NiCu2 intermetallic in Immm, (0 1 0) face, 10.6 Å film by GGA-PBEsol => work function φ 4.89 eV